Computed values

| Compound | Symmetry | System | Theory | Remark | Result |
|---|---|---|---|---|---|
| copper metasilicate | No. 11 | Sn_{Cu} defect, 1 of 6 replaced | r2SCAN+rVV10 | not the ground state | M_tot per cell 3 Bohr magnetons; largest local magnetic moment (spin contribution) 0.520 Bohr magnetons |
| 4H-silicon carbide | - | Mn_{Si} defect (site 2 of 2), 1 of 16 replaced | LDA | - | M_tot per cell 3 Bohr magnetons; largest local magnetic moment (spin contribution) 2.352 Bohr magnetons |
| α-lead(II) oxide | - | Cr_{Pb} defect, 1 of 16 replaced | r2SCAN+rVV10 | - | M_tot per cell 4 Bohr magnetons |
| MgVO2 | No. 12 | Sr_{Mg} defect, 1 of 8 replaced | vdW-DF-C09 | - | M_tot per cell 0.000 Bohr magnetons; largest local magnetic moment (spin contribution) 2.256 Bohr magnetons |
| LiTi3O6 | No. 146 | v_{Ti} (q = 0) defect (site 1 of 3), simulation box of 40 atoms | PBEsol | - | M_tot per cell 0.000 Bohr magnetons; largest local magnetic moment (spin contribution) 0.000 Bohr magnetons |
| Rb4SSe | R-3m | Sr substituting for Rb (10-fold site), 1 in 16 | r2SCAN+D3(BJ)-ATM | doubtful: the moment doesn't fit the electron count, so bands are partly filled on this k-mesh | M_tot per cell 0.750 Bohr magnetons; largest local magnetic moment (spin contribution) 0.067 Bohr magnetons |
| ScAlN2 | P4mm | neutral Al vacancy (site 2 of 3), 48-atom cell | PBEsol | doubtful | M_tot per cell 1.089 Bohr magnetons |
| wurtzite cadmium telluride | No. 186 | Ga_{Cd} defect, 1 of 18 replaced | r2SCAN+D3(BJ)-ATM | doubtful | M_tot per cell 0.500 Bohr magnetons; largest local magnetic moment (spin contribution) 0.123 Bohr magnetons |
| SrNi6P2 | No. 123 | Ni_{i} (q = 0) defect, simulation box of 36 atoms | PBEsol | doubtful | M_tot per cell 1.239 Bohr magnetons |
| magnesium oxide | - | Ga_{Mg} defect, 1 of 16 replaced | vdW-DF-C09 | doubtful: the moment doesn't fit the electron count, so bands are partly filled on this k-mesh | M_tot per cell 0.593 Bohr magnetons; largest local magnetic moment (spin contribution) 0.206 Bohr magnetons |
| bixbyite indium(III) oxide | - | Sr_{In} defect (site 2 of 2), 1 of 16 replaced | r2SCAN | - | M_tot per cell 1 Bohr magnetons; largest local magnetic moment (spin contribution) 0.089 Bohr magnetons |
| GaAl3P3As | No. 6 | v_{As} (q = 0) defect, simulation box of 32 atoms | PBEsol | doubtful | M_tot per cell 0.385 Bohr magnetons; largest local magnetic moment (spin contribution) 0.055 Bohr magnetons |
| SrMg2WN4 | No. 31 | v_{Mg} (q = 0) defect, simulation box of 32 atoms | r2SCAN+D3(BJ) | - | M_tot per cell 2 Bohr magnetons; largest local magnetic moment (spin contribution) 0.333 Bohr magnetons |
| tribarium silicate | No. 140 | Au_{Si} defect, 1 of 4 replaced | PBEsol | - | M_tot per cell 1 Bohr magnetons; largest local magnetic moment (spin contribution) 0.213 Bohr magnetons |
| Al2Ti2GeO9 | No. 12 | F_{O} defect (site 1 of 7), 1 of 18 replaced | mBJ | - | M_tot per cell 1 Bohr magnetons; largest local magnetic moment (spin contribution) 0.501 Bohr magnetons |
| Mg3CdZn4S8 | Cm | neutral Cu interstitial, 32-atom cell | EV93 | doubtful: the moment doesn't fit the electron count, so bands are partly filled on this k-mesh | M_tot per cell 0.752 Bohr magnetons; largest local magnetic moment (spin contribution) 0.121 Bohr magnetons |
| wurtz-stannite Cu2CdSiS4 | - | Fe_{Cu} defect, 1 of 8 replaced | r2SCAN+rVV10 | - | M_tot per cell 3 Bohr magnetons; largest local magnetic moment (spin contribution) 2.652 Bohr magnetons |
| FrLiHgSe2 | I-4m2 | Bi substituting for Se, 1 in 10 | PBEsol | - | M_tot per cell 1 Bohr magnetons; largest local magnetic moment (spin contribution) 0.314 Bohr magnetons |
| silica | No. 182 | Zn_{Si} defect, 1 of 12 replaced | r2SCAN | - | M_tot per cell 2 Bohr magnetons; largest local magnetic moment (spin contribution) 0.364 Bohr magnetons |
| MgCd3Hg2Te6 | P3m1 | neutral Cd vacancy (site 1 of 3), 36-atom cell | r2SCAN | doubtful | M_tot per cell 0.444 Bohr magnetons; largest local magnetic moment (spin contribution) 0.083 Bohr magnetons |
| Sr2LuBiO6 | R-3 | Sn substituting for Bi, 1 in 4 | PBEsol | doubtful | M_tot per cell 0.346 Bohr magnetons; largest local magnetic moment (spin contribution) 0.031 Bohr magnetons |
| zinc metasilicate | No. 72 | Cu_{Si} defect, 1 of 8 replaced | r2SCAN | - | M_tot per cell 1 Bohr magnetons; largest local magnetic moment (spin contribution) 0.267 Bohr magnetons |
| Hf2TiGeO8 | No. 10 | La_{Hf} defect, 1 of 4 replaced | HLE17 | - | M_tot per cell 1 Bohr magnetons; largest local magnetic moment (spin contribution) 0.795 Bohr magnetons |
| SrCa5O6 | No. 12 | Na_{Ca} defect (site 1 of 3), 1 of 15 replaced | DD-RSH-CAM | doubtful | M_tot per cell 1 Bohr magnetons |
| Na2HgSe2 | I4/mmm | Pb substituting for Na, 1 in 10 | optB86b-vdW | - | M_tot per cell 0.926 Bohr magnetons; largest local magnetic moment (spin contribution) 0.153 Bohr magnetons |
| AgCu2SnSe4 | I-42m | Mn substituting for Sn, 1 in 4 | HSEsol | - | M_tot per cell 0.876 Bohr magnetons; largest local magnetic moment (spin contribution) 4.156 Bohr magnetons |
| Ba2MgMoO6 | No. 225 | Cl_{O} defect, 1 of 24 replaced | mBJ | doubtful | M_tot per cell 1 Bohr magnetons; largest local magnetic moment (spin contribution) 0.330 Bohr magnetons |
| Ag2GaAlO4 | No. 82 | Zn_{Ga} defect, 1 of 4 replaced | PBEsol | - | M_tot per cell 1 Bohr magnetons; largest local magnetic moment (spin contribution) 0.083 Bohr magnetons |
| open-framework silicon (Si24) | - | Ag_{Si} defect (site 2 of 3), 1 of 36 replaced | PBEsol | doubtful | M_tot per cell 0.335 Bohr magnetons; largest local magnetic moment (spin contribution) 0.033 Bohr magnetons |
| Cs2IrOCl5 | No. 63 | N_{O} defect, 1 of 4 replaced | LDA | doubtful: the moment doesn't fit the electron count, so bands are partly filled on this k-mesh | M_tot per cell 6.827 Bohr magnetons; largest local magnetic moment (spin contribution) 0.903 Bohr magnetons |
| Rb4CuSi2O7 | P-1 | S substituting for O (site 3 of 4), 1 in 14 | r2SCAN | - | M_tot per cell 2 Bohr magnetons; largest local magnetic moment (spin contribution) 0.618 Bohr magnetons |
| UWB4 | No. 65 | v_{W} (q = 0) defect, simulation box of 24 atoms | PBEsol | doubtful | M_tot per cell 1.768 Bohr magnetons |